{"compound": "Ba2CaPd4Sn3", "space_group": "P-4m2, No. 115", "method": "r²SCAN", "Ba 5p orbital occupancy per atom": 6.0, "E_F-referenced center of mass of the occupied Ba 5p partial DOS [eV]": -13.66, "Pd 4d orbital occupancy per atom": 9.5, "E_F-referenced center of mass of the occupied Pd 4d partial DOS [eV]": -3.01, "Sn 5s orbital occupancy per atom": 1.6, "E_F-referenced center of mass of the occupied Sn 5s partial DOS [eV]": -7.36}
{"compound": "Ti2Pd2SnGe", "space_group": "Pm, No. 6", "method": "r²SCAN", "Ti 3d orbital occupancy per atom": 2.8, "Ti 3d-band center vs. VBM (occupied states) [eV]": -1.68, "Pd 4d orbital occupancy per atom": 9.1, "Pd 4d-band center vs. VBM (occupied states) [eV]": -4.14, "Sn 5s orbital occupancy per atom": 1.4, "Sn 5s-band center vs. VBM (occupied states) [eV]": -7.66}
{"compound": "MnCu5Al6", "space_group": "Immm, No. 71", "method": "r²SCAN", "Mn 3d orbital occupancy per atom": 6.1, "E_F-referenced center of mass of the occupied Mn 3d partial DOS [eV]": -2.12, "Cu 3d orbital occupancy per atom": 9.7, "E_F-referenced center of mass of the occupied Cu 3d partial DOS [eV]": -4.38, "Al 3p orbital occupancy per atom": 2.5, "E_F-referenced center of mass of the occupied Al 3p partial DOS [eV]": -4.63}
{"compound": "CsCuRuF6", "space_group": "C2/c, No. 15", "method": "r²SCAN", "Cs 5p orbital occupancy per atom": 6.0, "Cs 5p-band center vs. VBM (occupied states) [eV]": -8.10, "Cu 3d orbital occupancy per atom": 9.2, "Cu 3d-band center vs. VBM (occupied states) [eV]": -2.60, "Ru 4d orbital occupancy per atom": 6.0, "Ru 4d-band center vs. VBM (occupied states) [eV]": -2.55}
{"compound": "Ti2PbC MAX phase", "method": "r²SCAN", "Ti 3d orbital occupancy per atom": 2.8, "E_F-referenced center of mass of the occupied Ti 3d partial DOS [eV]": -2.56, "Pb 6s orbital occupancy per atom": 1.6, "E_F-referenced center of mass of the occupied Pb 6s partial DOS [eV]": -9.19, "Pb 6p orbital occupancy per atom": 2.8, "C 2p orbital occupancy per atom": 3.4}
{"compound": "CsInVBr6", "space_group": "P312, No. 149", "method": "r²SCAN+U+rVV10", "Cs 5p orbital occupancy per atom": 6.0, "Cs 5p-band center vs. VBM (occupied states) [eV]": -8.07, "In 5s orbital occupancy per atom": 0.9, "In 5s-band center vs. VBM (occupied states) [eV]": -6.79, "In 5p orbital occupancy per atom": 1.5, "V 3d orbital occupancy per atom": 3.6}
{"compound": "pyrochlore Y2Hf2O7", "space_group": "Fd-3m", "method": "r²SCAN", "Y 4d orbital occupancy per atom": 1.1, "Y 4d-band center vs. VBM (occupied states) [eV]": -2.66, "Hf 5d orbital occupancy per atom": 1.7, "Hf 5d-band center vs. VBM (occupied states) [eV]": -3.20, "O 2p orbital occupancy per atom": 5.0, "O 2p-band center vs. VBM (occupied states) [eV]": -2.08}
{"compound": "C7H6BrN5", "space_group": "P-1, No. 2", "method": "r²SCAN+rVV10", "C 2p orbital occupancy per atom": 2.7, "C 2p-band center vs. VBM (occupied states) [eV]": -5.10, "H 1s orbital occupancy per atom": 0.7, "H 1s-band center vs. VBM (occupied states) [eV]": -5.61, "N 2p orbital occupancy per atom": 3.2, "N 2p-band center vs. VBM (occupied states) [eV]": -4.18}
{"compound": "LiInNpBr6", "space_group": "P-31c, No. 163", "method": "r²SCAN+U", "In 5s orbital occupancy per atom": 1.9, "In 5s-band center vs. VBM (occupied states) [eV]": -2.21, "In 5p orbital occupancy per atom": 0.8, "Np 6d orbital occupancy per atom": 2.2, "Np 5f orbital occupancy per atom": 3.8, "Np 5f-band center vs. VBM (occupied states) [eV]": -1.89}
{"compound": "RbPaF6", "space_group": "Cmme", "method": "r²SCAN+rVV10", "Rb 4p orbital occupancy per atom": 6.0, "Rb 4p-band center vs. VBM (occupied states) [eV]": -6.82, "Pa 6d orbital occupancy per atom": 1.3, "Pa 6d-band center vs. VBM (occupied states) [eV]": -2.70, "Pa 5f orbital occupancy per atom": 1.3, "Pa 5f-band center vs. VBM (occupied states) [eV]": -1.45}
{"compound": "CoFeO(PO4)", "space_group": "Pnma, No. 62", "method": "r²SCAN+U", "O 2p orbital occupancy per atom": 5.1, "O 2p-band center vs. VBM (occupied states) [eV]": -3.63}
{"compound": "Ti2Co5ZnB2", "space_group": "P4/mbm", "method": "r²SCAN", "Ti 3d orbital occupancy per atom": 2.9, "E_F-referenced center of mass of the occupied Ti 3d partial DOS [eV]": -2.72, "Co 3d orbital occupancy per atom": 7.9, "E_F-referenced center of mass of the occupied Co 3d partial DOS [eV]": -2.47, "Zn 3d orbital occupancy per atom": 9.9, "E_F-referenced center of mass of the occupied Zn 3d partial DOS [eV]": -7.38}
{"compound": "K3NbO(AsO4)2", "space_group": "Pnma, No. 62", "method": "r²SCAN", "As 4p orbital occupancy per atom": 1.2, "As 4p-band center vs. VBM (occupied states) [eV]": -4.23, "O 2p orbital occupancy per atom": 5.0, "O 2p-band center vs. VBM (occupied states) [eV]": -1.98}
{"compound": "NiPd2Sb4", "space_group": "C2/m", "method": "r²SCAN", "Ni 3d orbital occupancy per atom": 8.9, "E_F-referenced center of mass of the occupied Ni 3d partial DOS [eV]": -2.33, "Pd 4d orbital occupancy per atom": 9.3, "E_F-referenced center of mass of the occupied Pd 4d partial DOS [eV]": -3.70, "Sb 5s orbital occupancy per atom": 1.7, "E_F-referenced center of mass of the occupied Sb 5s partial DOS [eV]": -9.50}
{"compound": "W6Mn6C", "space_group": "Fd-3m, No. 227", "method": "r²SCAN", "W 5d orbital occupancy per atom": 5.0, "E_F-referenced center of mass of the occupied W 5d partial DOS [eV]": -3.02, "Mn 3d orbital occupancy per atom": 5.8, "E_F-referenced center of mass of the occupied Mn 3d partial DOS [eV]": -2.63, "C 2p orbital occupancy per atom": 3.3, "E_F-referenced center of mass of the occupied C 2p partial DOS [eV]": -5.51}
{"compound": "TaFe2B2", "space_group": "P21/m, No. 11", "method": "r²SCAN", "Ta 5d orbital occupancy per atom": 3.9, "E_F-referenced center of mass of the occupied Ta 5d partial DOS [eV]": -3.51, "Fe 3d orbital occupancy per atom": 6.8, "E_F-referenced center of mass of the occupied Fe 3d partial DOS [eV]": -2.74, "B 2p orbital occupancy per atom": 2.7, "E_F-referenced center of mass of the occupied B 2p partial DOS [eV]": -4.64}
{"compound": "Ba3Cu2Ga4", "space_group": "P-6m2, No. 187", "method": "r²SCAN", "Ba 5p orbital occupancy per atom": 6.0, "E_F-referenced center of mass of the occupied Ba 5p partial DOS [eV]": -13.76, "Cu 3d orbital occupancy per atom": 9.8, "E_F-referenced center of mass of the occupied Cu 3d partial DOS [eV]": -2.87, "Ga 4s orbital occupancy per atom": 1.3, "E_F-referenced center of mass of the occupied Ga 4s partial DOS [eV]": -6.17}
{"compound": "Zr2MoGa", "space_group": "P4/mmm, No. 123", "method": "r²SCAN", "Ga 4p orbital occupancy per atom": 2.4, "E_F-referenced center of mass of the occupied Ga 4p partial DOS [eV]": -2.22}
{"compound": "Ti2Pt8Ge", "space_group": "Immm, No. 71", "method": "r²SCAN", "Ge 4p orbital occupancy per atom": 2.9, "E_F-referenced center of mass of the occupied Ge 4p partial DOS [eV]": -5.17}
{"compound": "Ra3Hf2Se7", "space_group": "I4/mmm, No. 139", "method": "r²SCAN+rVV10", "Hf 5d orbital occupancy per atom": 2.8, "Se 4p orbital occupancy per atom": 5.0, "Se 4p-band center vs. VBM (occupied states) [eV]": -2.12}
{"compound": "C6H7N2NaO6", "space_group": "P-1, No. 2", "method": "r²SCAN+rVV10", "H 1s orbital occupancy per atom": 0.5, "H 1s-band center vs. VBM (occupied states) [eV]": -6.43}
{"compound": "K4Sc3US8", "space_group": "R-3m, No. 166", "method": "r²SCAN", "S 3p orbital occupancy per atom": 4.9, "E_F-referenced center of mass of the occupied S 3p partial DOS [eV]": -3.95}
{"compound": "K2LiLuSb2", "space_group": "Ibam, No. 72", "method": "r²SCAN+rVV10", "K 3p orbital occupancy per atom": 6.0, "K 3p-band center vs. VBM (occupied states) [eV]": -14.59, "Lu 5d orbital occupancy per atom": 2.0, "Lu 4f orbital occupancy per atom": 14, "Lu 4f-band center vs. VBM (occupied states) [eV]": -4.85, "Sb 5s orbital occupancy per atom": 1.6}
{"compound": "Zr2Rh5GaB2", "space_group": "P4/mbm, No. 127", "method": "r²SCAN", "Zr 4d orbital occupancy per atom": 2.8, "E_F-referenced center of mass of the occupied Zr 4d partial DOS [eV]": -3.51, "Rh 4d orbital occupancy per atom": 8.2, "E_F-referenced center of mass of the occupied Rh 4d partial DOS [eV]": -3.65, "Ga 4s orbital occupancy per atom": 1.1, "E_F-referenced center of mass of the occupied Ga 4s partial DOS [eV]": -7.75}